Relaxed structures from a DFT study of these cases:
- a Ge dangling bond (backed by three Ge) with added OH near the interface of HfO2 on Ge(001)
- a Ge dangling bond (backed by three Ge) near the interface of HfO2 on Ge(001)

They can include metastable forms and reference structures, such as a clean host or a free molecule. Learned potentials proposed many of the starting structures, and made any amorphous part.

A periodic cell (Ge88H4Hf37O87), relaxed in r2SCAN:
216
Lattice="11.3521 0 0 0 11.3521 0 -0.0988 -0.4446 27.7928" pbc="T T T"
Ge 11.088 8.857 0.396
Ge 0.471 2.488 0.493
Ge 8.218 5.558 0.522
Ge 5.899 7.979 0.498
Ge 2.739 0.045 0.613
Ge 3.388 5.05 0.648
Ge 8.754 0.03 0.666
Ge 5.268 3.288 0.757
Ge 9.88 7.066 1.659
Ge 7.124 9.812 1.726
Ge 4.289 1.375 1.937
Ge 1.334 9.916 1.95
Ge 10.139 1.438 2.031
Ge 1.556 4.123 1.956
Ge 4.263 6.929 1.969
Ge 7.059 4.174 2.126
Ge -0.002 5.634 3.149
Ge 8.538 8.437 3.247
Ge 5.723 11.225 3.228
Ge 2.807 8.435 3.269
Ge 8.584 2.765 3.391
Ge 2.872 2.707 3.451
Ge 5.695 5.646 3.504
Ge 0.049 11.293 3.487
Ge 7.135 1.273 4.711
Ge 9.988 4.255 4.733
Ge 1.403 6.99 4.677
Ge 4.273 9.853 4.697
Ge 4.278 4.157 4.83
Ge 7.148 7.09 4.797
Ge 9.921 9.826 4.76
Ge 1.471 1.337 4.888
Ge 2.819 5.595 6.149
Ge 0.008 8.397 6.136
Ge 5.73 2.711 6.158
Ge 0.021 2.804 6.2
Ge 8.554 5.641 6.183
Ge 5.684 8.47 6.18
Ge 2.9 11.242 6.217
Ge 8.518 11.248 6.175
Ge 4.322 1.326 7.621
Ge 9.929 1.344 7.58
Ge 1.447 4.206 7.623
Ge 7.127 4.167 7.562
Ge 4.238 7.017 7.564
Ge 9.967 7.027 7.628
Ge 1.427 9.805 7.569
Ge 7.111 9.866 7.618
Ge 0.003 -0.112 8.967
Ge 5.717 -0.09 9.05
Ge 2.882 2.765 9.007
Ge 8.537 2.779 9.01
Ge 0.021 5.601 9.038
Ge 5.661 5.575 8.959
Ge 2.814 8.397 9.013
Ge 8.549 8.466 9.035
Ge 1.426 1.313 10.347
Ge 7.088 7.003 10.35
Ge 7.137 1.354 10.437
Ge 9.986 4.162 10.445
Ge 4.247 9.821 10.39
Ge 4.266 4.199 10.464
Ge 1.384 7.026 10.492
Ge 9.972 9.876 10.503
Ge 2.818 -0.097 11.761
Ge 0.049 2.672 11.83
Ge 5.704 2.748 11.846
Ge 8.547 5.653 11.764
Ge 5.642 8.37 11.773
Ge 8.594 0.017 11.9
Ge 2.756 5.56 11.889
Ge 0.015 8.453 11.989
Ge 7.064 9.896 13.084
Ge 4.172 1.349 13.179
Ge 7.303 4.078 13.158
Ge 4.202 6.963 13.248
Ge 1.337 4.132 13.32
Ge 1.496 9.917 13.348
Ge 10.06 1.338 13.434
Ge 9.908 6.985 13.369
Ge 5.9 5.62 14.309
Ge 5.511 -0.198 14.451
Ge 9.137 3.279 14.637
Ge 10.83 5.084 14.564
Ge 8.194 8.341 14.555
Ge 3.188 8.716 14.643
Ge 2.631 2.531 14.686
O 6.766 7.203 14.71
Ge 0.275 0.068 14.912
O 4.387 9.98 15.248
O 1.489 1.329 15.535
H 6.32 0.462 15.583
O 5.827 5.18 16.023
H 11.278 5.344 15.99
O 3.553 2.85 16.111
O 2.565 8.449 16.237
O 8.721 2.989 16.342
O 7.985 8.789 16.262
O 10.878 10.772 16.332
O 2.971 5.627 16.357
O 8.442 5.907 16.685
Hf 6.554 7.091 16.864
O -0.024 7.901 17.031
O 4.929 8.038 17.202
O 4.287 0.518 17.336
Hf 1.8 6.892 17.436
O 8.048 0.483 17.492
O 5.765 3.004 17.502
Hf 7.476 4.155 17.486
Hf 3.96 4.39 17.541
Hf 3.988 9.784 17.578
O 2.047 10.627 17.552
Hf 2.386 1.289 17.728
O 0.224 5.635 17.938
Hf 6.17 1.077 17.953
Hf 0.216 9.697 18.049
O 2.166 3.316 18.086
Hf 9.794 6.704 18.216
Hf 8.14 9.804 18.154
O 6.074 10.254 18.19
O 5.81 5.598 18.369
Hf 9.698 1.543 18.519
O 7.577 7.686 18.531
O 0.461 1.195 18.579
O 9.829 10.884 18.836
O 2.775 5.665 18.887
O 1.837 8.318 18.908
O 9.829 8.606 18.866
O 8.006 2.697 18.997
O 10.427 3.467 18.985
O 8.293 5.234 18.986
Hf 0.878 4.249 19.288
O 3.925 9.871 19.593
O 2.841 1.103 19.755
O 4.207 3.74 19.836
O 5.724 0.949 19.852
Hf 6.75 6.417 19.94
O 7.727 10.148 20.126
O 0.541 10.202 20.079
O 10.196 6.125 20.198
Hf 9.039 4.009 20.492
O 5.923 8.138 20.511
O 10.053 1.362 20.613
Hf 5.728 10.217 20.585
Hf 0.95 0.844 20.676
O 1.222 2.86 20.829
Hf 3.378 5.422 20.839
Hf 2.386 9.088 20.772
Hf 4.395 2.067 20.869
Hf 9.568 10.364 20.948
O 1.221 5.433 21.004
O 3.314 7.342 21.341
O 7.813 5.415 21.353
O 5.338 5.768 21.48
O 10.426 3.921 21.949
O 9.524 8.549 21.913
Hf 10.962 6.739 21.951
O 1.995 10.834 22.004
O 8.04 2.997 22.08
O 4.142 9.525 22.061
O 5.425 0.287 22.208
O 0.877 8.326 22.164
O 8.35 0.111 22.31
O 10.876 -0.14 22.379
O 5.325 3.131 22.43
Hf 5.143 7.746 22.41
O 3.209 1.727 22.479
O 3.027 4.363 22.505
Hf 1.001 3.884 22.625
O 6.734 9.2 22.707
Hf 9.632 1.83 22.774
Hf 6.727 4.485 22.775
Hf 3.651 -0.139 23.299
O 0.325 2.055 23.411
O 9.541 6.411 23.382
O 6.762 6.684 23.387
O 0.662 5.725 23.52
Hf 0.577 9.885 23.48
Hf 6.839 -0.197 23.705
Hf 8.376 8.171 23.651
Hf 3.871 3.181 23.938
O 4.595 7.482 24.342
O 2.404 9.921 24.36
O 9.503 3.34 24.487
O 10.307 9.065 24.453
O 9.02 0.942 24.587
O 6.518 1.637 24.636
O 4.995 10.401 24.623
O 1.889 3.688 24.65
O 7.365 4.491 24.747
O 4.914 4.733 24.668
O 3.144 1.408 24.943
O 7.927 9.828 24.896
O 0.197 -0.08 25.136
Hf 9.387 5.326 25.093
Hf 1.157 1.734 25.241
Hf 6.081 6.296 25.298
Hf 1.476 5.734 25.426
O 8.121 6.947 25.479
Hf 8.019 2.486 25.624
Hf 3.693 8.889 25.558
Hf 9.644 10.651 25.584
O 2.18 7.539 25.676
O 11.032 5.723 26.157
H 5.593 1.905 26.354
O -0.046 2.542 26.671
O 5.244 7.806 26.655
O 2.701 4.97 26.87
H 0.312 8.061 26.872
O 8.469 0.568 26.99
O 6.063 2.475 26.992
O 8.656 4.148 26.952
O 3.439 9.933 27.268
O 1.598 0.854 27.593
O 6.698 6.051 27.637
O 9.853 9.78 27.579

A periodic cell (Ge88H4Hf37O87), relaxed in HSE06:
216
Lattice="11.3521 0 0 0 11.3521 0 -0.0988 -0.4446 27.7928" pbc="T T T"
Ge 11.09 8.857 0.401
Ge 0.477 2.481 0.498
Ge 8.218 5.571 0.517
Ge 5.901 7.988 0.49
Ge 2.74 0.043 0.61
Ge 3.383 5.055 0.642
Ge 8.766 0.013 0.659
Ge 5.263 3.294 0.75
Ge 9.881 7.068 1.662
Ge 7.127 9.813 1.725
Ge 4.29 1.377 1.93
Ge 10.142 1.432 2.029
Ge 1.559 4.121 1.956
Ge 4.268 6.93 1.962
Ge 1.337 9.917 1.952
Ge 7.059 4.18 2.118
Ge -0.001 5.635 3.143
Ge 8.538 8.438 3.245
Ge 5.728 11.231 3.219
Ge 2.811 8.434 3.262
Ge 2.876 2.707 3.447
Ge 8.586 2.767 3.378
Ge 5.697 5.649 3.497
Ge 0.054 11.294 3.488
Ge 7.138 1.278 4.7
Ge 9.989 4.257 4.723
Ge 1.405 6.992 4.668
Ge 4.275 9.856 4.686
Ge 4.281 4.16 4.822
Ge 7.149 7.092 4.792
Ge 9.922 9.827 4.754
Ge 1.474 1.341 4.886
Ge 5.733 2.713 6.148
Ge 2.821 5.598 6.138
Ge 0.01 8.398 6.127
Ge 8.52 -0.098 6.163
Ge 0.02 2.809 6.19
Ge 8.557 5.643 6.174
Ge 5.684 8.476 6.17
Ge 2.905 11.243 6.21
Ge 4.325 1.33 7.611
Ge 9.93 1.349 7.569
Ge 1.449 4.21 7.61
Ge 7.128 4.17 7.551
Ge 4.237 7.022 7.551
Ge 9.969 7.03 7.618
Ge 1.429 9.808 7.559
Ge 7.112 9.872 7.604
Ge 5.661 5.58 8.942
Ge 0.003 -0.108 8.952
Ge 5.718 -0.086 9.038
Ge 2.881 2.769 8.992
Ge 8.538 2.785 8.999
Ge 0.026 5.606 9.026
Ge 2.816 8.401 9.004
Ge 8.55 8.474 9.017
Ge 1.427 1.316 10.332
Ge 7.086 7.013 10.326
Ge 7.138 1.358 10.423
Ge 4.262 4.207 10.446
Ge 9.99 4.167 10.431
Ge 4.248 9.826 10.38
Ge 1.387 7.03 10.483
Ge 9.972 9.881 10.486
Ge 2.817 -0.093 11.748
Ge 8.552 5.67 11.734
Ge 0.048 2.674 11.814
Ge 5.697 2.753 11.82
Ge 5.644 8.373 11.758
Ge 8.596 0.023 11.884
Ge 2.76 5.565 11.881
Ge 0.015 8.459 11.971
Ge 7.299 4.092 13.107
Ge 7.064 9.902 13.066
Ge 4.171 1.36 13.163
Ge 4.209 6.97 13.238
Ge 1.336 4.131 13.304
Ge 9.905 6.997 13.347
Ge 1.493 9.919 13.333
Ge 10.058 1.343 13.418
Ge 5.919 5.632 14.289
Ge 5.505 -0.195 14.429
Ge 10.817 5.083 14.533
Ge 8.196 8.352 14.541
Ge 9.111 3.289 14.59
Ge 3.185 8.719 14.633
Ge 2.62 2.528 14.676
O 6.781 7.208 14.686
Ge 0.272 0.067 14.897
O 4.37 9.996 15.213
O 1.48 1.325 15.507
H 6.321 0.458 15.56
O 5.857 5.186 15.994
H 11.261 5.337 15.961
O 3.519 2.845 16.111
O 2.574 8.444 16.226
O 7.988 8.799 16.242
O 8.653 3.017 16.275
O 10.891 10.752 16.309
O 2.975 5.624 16.36
O 8.448 5.925 16.678
Hf 6.562 7.101 16.842
O -0.011 7.888 17.012
O 4.952 8.074 17.154
O 4.288 0.528 17.326
Hf 1.795 6.889 17.426
O 8.051 0.489 17.5
O 5.75 3.015 17.497
Hf 7.458 4.168 17.465
Hf 3.941 4.38 17.545
O 2.05 10.631 17.536
Hf 3.996 9.8 17.554
Hf 2.38 1.289 17.715
Hf 6.171 1.09 17.95
O 0.221 5.626 17.924
Hf 0.217 9.686 18.036
O 2.159 3.313 18.09
Hf 9.795 6.694 18.192
Hf 8.141 9.805 18.151
O 6.072 10.274 18.193
O 5.806 5.614 18.342
Hf 9.691 1.538 18.54
O 7.561 7.7 18.518
O 0.453 1.201 18.568
O 9.822 8.602 18.806
O 9.826 10.878 18.845
O 2.759 5.66 18.885
O 1.82 8.312 18.898
O 7.998 2.711 18.973
O 10.413 3.467 18.981
O 8.281 5.246 18.97
Hf 0.867 4.246 19.283
O 3.919 9.86 19.567
O 2.835 1.108 19.743
O 5.709 0.962 19.843
O 4.199 3.753 19.832
Hf 6.74 6.429 19.92
O 0.557 10.207 20.058
O 7.72 10.163 20.121
O 10.189 6.127 20.19
Hf 9.026 4.028 20.479
O 5.926 8.149 20.51
O 10.034 1.359 20.608
Hf 5.713 10.226 20.559
Hf 0.949 0.841 20.658
O 1.209 2.859 20.825
Hf 3.367 5.432 20.833
Hf 2.382 9.093 20.754
Hf 4.385 2.079 20.861
O 1.209 5.43 20.997
Hf 9.545 10.401 20.964
O 7.792 5.425 21.333
O 3.309 7.35 21.34
O 5.328 5.782 21.462
O 10.415 3.912 21.935
Hf 10.956 6.754 21.939
O 9.526 8.576 21.909
O 4.143 9.536 22.035
O 1.994 10.836 21.99
O 8.033 3.021 22.07
O 0.872 8.336 22.148
O 5.418 0.29 22.195
O 8.35 0.133 22.328
O 10.887 -0.117 22.363
O 5.317 3.139 22.42
Hf 5.14 7.756 22.398
O 3.208 1.73 22.469
O 3.015 4.361 22.487
Hf 0.989 3.895 22.614
O 6.734 9.205 22.713
Hf 9.627 1.861 22.775
Hf 6.713 4.502 22.765
Hf 3.644 -0.137 23.282
O 0.313 2.08 23.417
O 9.537 6.434 23.371
O 6.753 6.69 23.372
O 0.651 5.732 23.508
Hf 0.575 9.897 23.464
Hf 8.377 8.191 23.645
Hf 6.816 -0.199 23.7
Hf 3.859 3.192 23.92
O 4.602 7.501 24.335
O 2.404 9.917 24.34
O 10.306 9.089 24.44
O 9.491 3.37 24.476
O 9.061 0.98 24.604
O 6.54 1.631 24.643
O 1.887 3.703 24.639
O 4.916 4.744 24.633
O 4.985 10.414 24.61
O 7.358 4.509 24.739
O 3.133 1.424 24.925
O 7.936 9.855 24.884
O 0.21 -0.075 25.124
Hf 9.375 5.347 25.081
Hf 1.15 1.746 25.233
Hf 6.078 6.309 25.279
Hf 1.469 5.74 25.42
O 8.107 6.969 25.458
Hf 8.026 2.503 25.619
Hf 3.684 8.891 25.552
Hf 9.65 10.671 25.577
O 2.183 7.539 25.668
O 11.022 5.739 26.137
H 5.61 1.901 26.353
O -0.038 2.535 26.681
O 5.239 7.808 26.653
O 8.651 4.172 26.943
O 2.682 4.979 26.874
H 0.324 8.043 26.887
O 8.473 0.551 26.994
O 6.061 2.476 26.995
O 3.431 9.939 27.259
O 1.598 0.85 27.612
O 6.714 6.077 27.642
O 9.862 9.771 27.576

A periodic cell (Ge88H4Hf37O87), relaxed in HSE06:
216
Lattice="11.3521 0 0 0 11.3521 0 -0.0988 -0.4446 27.7928" pbc="T T T"
Ge 11.076 8.879 0.408
Ge 0.449 2.497 0.5
Ge 8.206 5.578 0.511
Ge 5.886 8.002 0.487
Ge 2.728 0.059 0.578
Ge 8.73 0.038 0.665
Ge 5.248 3.399 0.695
Ge 3.324 5.095 0.698
Ge 9.87 7.078 1.656
Ge 7.111 9.822 1.726
Ge 4.308 1.412 1.844
Ge 1.331 9.946 1.946
Ge 10.12 1.448 2.033
Ge 1.53 4.116 1.99
Ge 4.255 6.965 1.977
Ge 7.05 4.197 2.119
Ge 11.332 5.65 3.151
Ge 8.529 8.448 3.241
Ge 5.709 11.263 3.192
Ge 2.797 8.465 3.267
Ge 2.89 2.696 3.425
Ge 8.571 2.786 3.384
Ge 0.04 -0.042 3.485
Ge 5.691 5.671 3.498
Ge 7.122 1.291 4.692
Ge 9.974 4.275 4.728
Ge 1.395 7.008 4.665
Ge 9.913 9.839 4.75
Ge 4.265 9.889 4.678
Ge 4.273 4.169 4.808
Ge 7.141 7.111 4.795
Ge 1.476 1.349 4.876
Ge 5.724 2.727 6.143
Ge 2.814 5.61 6.127
Ge 0.001 8.411 6.125
Ge 2.895 -0.096 6.212
Ge 8.509 -0.084 6.155
Ge 0.02 2.824 6.178
Ge 8.545 5.659 6.178
Ge 5.675 8.501 6.161
Ge 7.12 4.182 7.549
Ge 4.231 7.038 7.539
Ge 4.318 1.345 7.608
Ge 9.927 1.362 7.557
Ge 1.444 4.224 7.603
Ge 9.963 7.043 7.617
Ge 1.422 9.817 7.558
Ge 7.105 9.889 7.599
Ge -0.003 -0.096 8.946
Ge 5.653 5.595 8.934
Ge 5.711 -0.073 9.035
Ge 2.875 2.782 8.987
Ge 8.536 2.796 8.992
Ge 0.024 5.618 9.022
Ge 2.811 8.41 9
Ge 8.544 8.49 9.011
Ge 1.424 1.324 10.327
Ge 7.081 7.028 10.316
Ge 7.135 1.368 10.416
Ge 4.254 4.22 10.438
Ge 9.991 4.176 10.425
Ge 4.243 9.837 10.378
Ge 1.386 7.039 10.482
Ge 9.968 9.893 10.481
Ge 8.553 5.687 11.718
Ge 2.813 -0.082 11.751
Ge 0.049 2.679 11.811
Ge 5.689 2.763 11.808
Ge 5.642 8.383 11.754
Ge 8.593 0.033 11.879
Ge 2.757 5.573 11.881
Ge 0.014 8.472 11.965
Ge 7.3 4.103 13.076
Ge 7.062 9.913 13.061
Ge 4.168 1.373 13.165
Ge 4.212 6.977 13.236
Ge 1.337 4.135 13.304
Ge 9.904 7.009 13.337
Ge 1.489 9.926 13.338
Ge 10.06 1.345 13.414
Ge 5.931 5.637 14.275
Ge 5.506 -0.184 14.426
Ge 10.811 5.09 14.518
Ge 8.2 8.366 14.535
Ge 9.104 3.297 14.558
Ge 3.186 8.724 14.632
Ge 2.616 2.53 14.689
O 6.787 7.218 14.672
Ge 0.27 0.07 14.91
O 4.365 10.009 15.21
O 1.478 1.327 15.518
H 6.319 0.465 15.561
H 11.257 5.338 15.946
O 5.891 5.181 15.978
O 3.513 2.837 16.13
O 8.624 3.023 16.232
O 2.588 8.436 16.228
O 7.989 8.807 16.237
O 10.893 10.756 16.327
O 3.006 5.616 16.379
O 8.469 5.937 16.659
Hf 6.574 7.101 16.826
O 0.013 7.876 17.005
O 4.97 8.081 17.137
O 4.304 0.53 17.343
Hf 7.46 4.168 17.442
Hf 1.816 6.88 17.431
O 8.066 0.476 17.512
O 5.751 3.016 17.505
Hf 4.009 9.802 17.546
O 2.064 10.625 17.536
Hf 3.949 4.367 17.569
Hf 2.398 1.281 17.737
O 0.246 5.606 17.902
Hf 6.191 1.096 17.969
Hf 0.23 9.675 18.045
O 2.176 3.301 18.124
Hf 9.822 6.678 18.161
Hf 8.149 9.793 18.16
O 6.075 10.275 18.211
O 5.812 5.609 18.329
O 7.555 7.704 18.509
O 0.468 1.174 18.587
Hf 9.707 1.514 18.556
O 9.828 8.58 18.781
O 8.015 2.706 18.945
O 8.297 5.245 18.941
O 2.768 5.643 18.911
O 1.819 8.292 18.905
O 9.831 10.856 18.877
O 10.44 3.445 18.968
Hf 0.881 4.256 19.299
O 3.91 9.844 19.56
O 2.856 1.105 19.77
O 5.726 0.965 19.859
O 4.217 3.736 19.881
Hf 6.746 6.431 19.901
O 7.714 10.147 20.134
O 0.581 10.193 20.06
O 10.233 6.089 20.164
Hf 9.061 4.034 20.443
O 5.919 8.14 20.508
Hf 5.697 10.214 20.542
O 10.037 1.353 20.62
Hf 0.958 0.83 20.668
O 1.215 2.852 20.841
Hf 2.382 9.073 20.759
Hf 4.407 2.065 20.914
Hf 3.376 5.405 20.869
O 1.229 5.412 21.024
Hf 9.528 10.392 20.991
O 7.841 5.455 21.3
O 3.319 7.328 21.341
O 5.353 5.763 21.446
O 10.417 3.927 21.938
Hf 10.943 6.721 21.947
O 9.517 8.559 21.916
O 8.035 3.016 21.993
O 4.143 9.521 22.032
O 1.989 10.82 21.997
O 0.862 8.306 22.146
O 5.393 0.283 22.193
O 10.885 -0.136 22.372
O 8.341 0.125 22.353
Hf 5.139 7.736 22.398
O 3.199 1.734 22.492
O 5.303 3.18 22.513
Hf 0.99 3.881 22.631
O 3.025 4.399 22.581
Hf 6.78 4.489 22.706
O 6.732 9.161 22.728
Hf 9.607 1.854 22.787
Hf 3.618 -0.15 23.291
O 0.281 2.075 23.432
O 9.506 6.414 23.374
O 6.712 6.639 23.381
O 0.622 5.712 23.517
Hf 0.56 9.864 23.465
Hf 6.781 -0.239 23.705
Hf 8.362 8.167 23.662
Hf 3.823 3.174 24.004
O 4.554 7.411 24.329
O 2.394 9.876 24.322
O 9.401 3.362 24.447
O 10.284 9.067 24.446
O 9.134 0.973 24.64
O 6.602 1.598 24.575
O 4.966 10.372 24.596
O 1.849 3.681 24.681
O 7.274 4.506 24.702
O 3.077 1.385 24.922
O 7.925 9.847 24.896
O 0.218 -0.125 25.136
O 4.795 4.592 25.082
Hf 9.319 5.33 25.092
Hf 1.104 1.716 25.253
Hf 6.032 6.265 25.301
Hf 1.417 5.728 25.443
O 8.063 6.953 25.464
Hf 3.655 8.849 25.544
Hf 7.995 2.444 25.636
Hf 9.644 10.648 25.587
O 2.145 7.525 25.667
O 10.959 5.755 26.128
H 5.514 3.49 26.223
O 5.224 7.806 26.645
O 11.246 2.518 26.684
O 5.976 2.884 26.865
O 8.628 4.195 26.92
H 0.291 8.073 26.883
O 8.404 0.576 27.001
O 2.498 5.009 26.985
O 3.373 9.92 27.228
O 1.569 0.869 27.596
O 9.839 9.8 27.59
O 6.694 6.085 27.654

A periodic cell (Ge88H4Hf37O87, charge -1, net moment 1 μB), relaxed in HSE06:
216
Lattice="11.3521 0 0 0 11.3521 0 -0.0988 -0.4446 27.7928" pbc="T T T"
Ge 5.398 3.1 0.43
Ge 8.178 5.553 0.501
Ge 5.833 7.946 0.524
Ge 11.212 8.718 0.482
Ge 0.477 2.432 0.553
Ge 3.382 4.969 0.648
Ge 2.754 0.027 0.671
Ge 8.86 10.986 0.817
Ge 9.902 6.975 1.695
Ge 4.381 1.358 1.906
Ge 7.118 9.632 1.867
Ge 10.12 1.321 2.023
Ge 1.566 4.066 2.011
Ge 6.971 4.092 2.042
Ge 4.207 6.868 1.991
Ge 1.368 9.887 2.025
Ge -0.009 5.55 3.191
Ge 8.555 2.724 3.323
Ge 8.563 8.297 3.332
Ge 2.832 8.407 3.321
Ge 5.731 11.172 3.255
Ge 2.929 2.64 3.444
Ge 5.702 5.595 3.473
Ge 0.063 11.262 3.533
Ge 7.149 1.241 4.704
Ge 9.963 4.171 4.734
Ge 1.406 6.942 4.686
Ge 4.291 9.812 4.741
Ge 4.298 4.117 4.822
Ge 7.142 6.984 4.842
Ge 9.931 9.774 4.78
Ge 1.506 1.303 4.905
Ge 2.832 5.551 6.145
Ge 5.741 2.671 6.158
Ge 0.028 2.759 6.201
Ge 8.556 5.554 6.213
Ge 0.02 8.35 6.152
Ge 5.703 8.419 6.2
Ge 2.915 11.203 6.245
Ge 8.527 11.215 6.174
Ge 4.331 1.301 7.632
Ge 9.941 1.305 7.583
Ge 7.124 4.111 7.589
Ge 1.451 4.174 7.618
Ge 4.242 6.976 7.571
Ge 9.968 6.981 7.629
Ge 1.435 9.764 7.58
Ge 7.121 9.836 7.62
Ge 2.885 2.741 9.008
Ge 8.549 2.739 9.02
Ge 5.665 5.541 8.965
Ge 0.036 5.573 9.039
Ge 2.825 8.363 9.021
Ge 8.559 8.438 9.03
Ge 0.012 11.206 8.97
Ge 5.726 -0.118 9.053
Ge 1.431 1.287 10.347
Ge 7.089 6.986 10.339
Ge 7.144 1.326 10.44
Ge 9.997 4.138 10.441
Ge 4.25 9.801 10.393
Ge 4.261 4.18 10.466
Ge 1.392 7.002 10.498
Ge 9.98 9.849 10.501
Ge 8.564 5.649 11.742
Ge 2.824 -0.113 11.766
Ge 0.054 2.649 11.827
Ge 5.703 2.729 11.832
Ge 5.647 8.352 11.768
Ge 8.606 -0.001 11.893
Ge 2.765 5.545 11.898
Ge 0.026 8.437 11.987
Ge 7.307 4.075 13.112
Ge 7.068 9.889 13.065
Ge 4.177 1.345 13.181
Ge 1.339 4.112 13.312
Ge 4.209 6.959 13.254
Ge 10.058 1.326 13.433
Ge 9.913 6.978 13.359
Ge 1.497 9.904 13.352
Ge 5.933 5.626 14.286
Ge 5.52 -0.205 14.438
Ge 10.825 5.066 14.542
Ge 8.207 8.35 14.536
Ge 9.115 3.28 14.6
Ge 2.625 2.521 14.689
O 6.781 7.216 14.672
Ge 3.195 8.717 14.652
Ge 0.273 0.06 14.911
O 4.38 9.995 15.228
O 1.478 1.323 15.519
H 6.336 0.45 15.568
O 5.884 5.195 15.993
H 11.27 5.313 15.972
O 3.502 2.858 16.135
O 2.582 8.462 16.248
O 7.975 8.823 16.228
O 8.659 3.035 16.291
O 10.882 10.762 16.328
O 2.991 5.646 16.391
O 8.457 5.96 16.663
Hf 6.556 7.127 16.824
O 0.01 7.905 17.008
O 4.945 8.084 17.17
O 4.273 0.554 17.334
Hf 1.805 6.915 17.447
O 8.048 0.526 17.505
O 5.746 3.038 17.509
Hf 7.454 4.197 17.463
O 2.046 10.648 17.55
Hf 3.93 4.386 17.578
Hf 4 9.82 17.578
Hf 2.366 1.307 17.727
O 0.229 5.642 17.914
Hf 6.156 1.106 17.952
O 2.141 3.332 18.108
Hf 0.212 9.706 18.053
Hf 8.134 9.837 18.143
O 6.064 10.304 18.15
Hf 9.807 6.711 18.166
O 5.806 5.635 18.334
Hf 9.683 1.57 18.542
O 7.539 7.746 18.5
O 0.438 1.219 18.572
O 9.806 8.623 18.75
O 8.291 5.289 18.948
O 2.739 5.677 18.916
O 1.803 8.335 18.924
O 9.81 10.908 18.872
O 8.004 2.756 18.983
O 10.422 3.494 18.978
Hf 0.867 4.288 19.304
O 3.914 9.892 19.591
O 5.699 0.988 19.846
O 2.817 1.129 19.757
O 4.177 3.778 19.836
Hf 6.728 6.491 19.89
O 0.555 10.243 20.07
O 7.691 10.216 20.107
O 10.218 6.147 20.179
Hf 9.041 4.074 20.465
O 5.888 8.193 20.491
O 10.025 1.399 20.616
Hf 5.706 10.271 20.612
Hf 0.926 0.878 20.666
O 1.223 2.89 20.838
Hf 2.357 9.143 20.78
Hf 4.369 2.102 20.88
Hf 3.358 5.448 20.87
O 1.21 5.454 21.035
Hf 9.488 10.504 20.99
O 7.811 5.509 21.286
O 3.281 7.379 21.348
O 5.323 5.835 21.428
O 10.423 3.906 21.925
Hf 10.976 6.771 21.943
O 9.488 8.67 21.889
O 8.013 3.097 22.049
O 1.942 10.893 22.022
O 4.078 9.582 22.063
O 5.35 0.361 22.193
O 0.843 8.38 22.184
O 8.294 0.248 22.331
O 10.831 -0.059 22.405
O 5.28 3.247 22.374
Hf 5.1 7.822 22.381
O 3.19 1.799 22.494
Hf 1.014 3.901 22.647
O 3.026 4.426 22.562
O 6.661 9.336 22.625
Hf 6.691 4.598 22.664
Hf 9.6 1.938 22.82
Hf 3.58 -0.075 23.321
O 9.509 6.5 23.315
O 6.719 6.774 23.322
O 0.284 2.119 23.46
O 0.59 5.715 23.523
Hf 0.504 9.945 23.507
Hf 8.328 8.245 23.578
Hf 6.756 -0.071 23.717
Hf 3.917 3.191 23.987
O 4.614 7.577 24.333
O 9.47 3.429 24.431
O 2.332 9.993 24.393
O 6.26 1.85 24.493
O 10.242 9.112 24.459
O 7.31 4.609 24.616
O 4.951 10.471 24.612
O 8.774 1.036 24.704
O 1.906 3.711 24.682
O 4.856 4.79 24.782
O 7.858 9.88 24.793
O 3.077 1.412 24.926
Hf 9.389 5.421 25.049
O 0.055 -0.004 25.149
Hf 1.116 1.765 25.279
Hf 6.051 6.39 25.277
Hf 7.777 2.736 25.436
Hf 1.467 5.747 25.439
O 8.082 7.023 25.404
O 2.193 7.551 25.59
Hf 3.655 8.937 25.561
Hf 9.519 10.66 25.618
O 11 5.806 26.118
O -0.018 2.559 26.749
O 5.204 7.837 26.677
O 8.575 4.328 26.805
O 2.524 5.073 26.995
H 0.551 7.893 27.037
O 8.28 0.01 27.146
H 7.28 1.139 27.329
O 6.922 2.078 27.254
O 3.382 9.907 27.285
O 1.584 0.803 27.648
O 6.691 6.1 27.629
O 9.968 9.56 27.602
